| compound | space group | functional | result |
|---|---|---|---|
| Ba5O(PO4)3 | P63/m | DFT (r2SCAN) | first-order pressure coefficient of the electronic gap -17.4 meV/GPa; theoretical change in band gap per unit volumetric strain 1.20 eV; theoretical direct band gap deformation potential ∂Eg,dir/∂ln V 1.48 eV; volume scaling exponent of the magnetic moment 0.06; hydrostatic bulk modulus 68.6 GPa |
| K(H3PO4)(H2PO4) | P21/c | DFT (r2SCAN) | first-order pressure coefficient of the electronic gap 180 meV/GPa; theoretical change in band gap per unit volumetric strain -3.23 eV; hydrostatic bulk modulus 17.9 GPa |
| cesium zinc phosphate | Pna2₁ | DFT (r2SCAN) | first-order pressure coefficient of the electronic gap 77.6 meV/GPa; theoretical change in band gap per unit volumetric strain -3.60 eV; theoretical direct band gap deformation potential ∂Eg,dir/∂ln V -3.60 eV; hydrostatic bulk modulus 46.4 GPa |
| AgCrP2Se6 | C2 | r²SCAN+rVV10 | first-order pressure coefficient of the electronic gap -85.3 meV/GPa; theoretical change in band gap per unit volumetric strain 2.21 eV; theoretical direct band gap deformation potential ∂Eg,dir/∂ln V 1.19 eV; volume scaling exponent of the magnetic moment 0.21; hydrostatic bulk modulus 26.0 GPa |
| Sr₃ZrTi₂O₉ | P3̄m1 | DFT (r2SCAN) | first-order pressure coefficient of the electronic gap 14.5 meV/GPa; theoretical change in band gap per unit volumetric strain -2.59 eV; theoretical direct band gap deformation potential ∂Eg,dir/∂ln V -2.94 eV; hydrostatic bulk modulus 179 GPa |
| C₁₂H₈CdN₄O₂ | P2₁/c | r²SCAN+rVV10 | first-order pressure coefficient of the electronic gap -100 meV/GPa; theoretical change in band gap per unit volumetric strain 0.80 eV; theoretical direct band gap deformation potential ∂Eg,dir/∂ln V 0.90 eV; hydrostatic bulk modulus 8.0 GPa |
| Sc2O2S | Fddd | DFT (r2SCAN) | first-order pressure coefficient of the electronic gap 10.0 meV/GPa; theoretical change in band gap per unit volumetric strain -1.48 eV; theoretical direct band gap deformation potential ∂Eg,dir/∂ln V -1.48 eV; hydrostatic bulk modulus 148 GPa |
| Gd₂HfO₅ | Pnma | DFT (r2SCAN) | first-order pressure coefficient of the electronic gap 12.6 meV/GPa; theoretical change in band gap per unit volumetric strain -1.62 eV; theoretical direct band gap deformation potential ∂Eg,dir/∂ln V -1.42 eV; volume scaling exponent of the magnetic moment 0.02; hydrostatic bulk modulus 129 GPa |
| CaAl2Si2-type BaMg₂As₂ | - | r²SCAN+rVV10 | first-order pressure coefficient of the electronic gap -11.8 meV/GPa; theoretical change in band gap per unit volumetric strain 0.60 eV; hydrostatic bulk modulus 50.8 GPa |
| ScInF₄ | C2/c | DFT (r2SCAN) | first-order pressure coefficient of the electronic gap -164 meV/GPa; theoretical change in band gap per unit volumetric strain 4.26 eV; theoretical direct band gap deformation potential ∂Eg,dir/∂ln V 4.26 eV; hydrostatic bulk modulus 26.0 GPa |
| CdFe₂Br₈ | C2/m | r²SCAN+U+rVV10 | first-order pressure coefficient of the electronic gap -147 meV/GPa; theoretical change in band gap per unit volumetric strain 1.65 eV; theoretical direct band gap deformation potential ∂Eg,dir/∂ln V 1.45 eV; volume scaling exponent of the magnetic moment 0.05; hydrostatic bulk modulus 11.2 GPa |
| cubic barium zirconate | Pm3̄m | DFT (r2SCAN) | first-order pressure coefficient of the electronic gap 16.2 meV/GPa; theoretical change in band gap per unit volumetric strain -2.64 eV; theoretical direct band gap deformation potential ∂Eg,dir/∂ln V -1.51 eV; hydrostatic bulk modulus 163 GPa |
| SrGa₂Sb₂O₇ | R32 | DFT (r2SCAN) | first-order pressure coefficient of the electronic gap -39.9 meV/GPa; theoretical change in band gap per unit volumetric strain 2.31 eV; theoretical direct band gap deformation potential ∂Eg,dir/∂ln V 1.28 eV; hydrostatic bulk modulus 57.9 GPa |
| BaCa(SeO₄)₂ | R3̄ | DFT (r2SCAN) | first-order pressure coefficient of the electronic gap 31.3 meV/GPa; theoretical change in band gap per unit volumetric strain -1.45 eV; theoretical direct band gap deformation potential ∂Eg,dir/∂ln V -1.45 eV; hydrostatic bulk modulus 46.4 GPa |
| ZnPt(CN)₆ | Fm3̄m | DFT (r2SCAN) | first-order pressure coefficient of the electronic gap -7.8 meV/GPa; theoretical change in band gap per unit volumetric strain 0.46 eV; theoretical direct band gap deformation potential ∂Eg,dir/∂ln V 0.86 eV; hydrostatic bulk modulus 58.1 GPa |
| SrMo₃(BO₃)₄ | P1 | r²SCAN+U | first-order pressure coefficient of the electronic gap -3.2 meV/GPa; theoretical change in band gap per unit volumetric strain 0.48 eV; theoretical direct band gap deformation potential ∂Eg,dir/∂ln V 0.45 eV; volume scaling exponent of the magnetic moment 0.21; hydrostatic bulk modulus 149 GPa |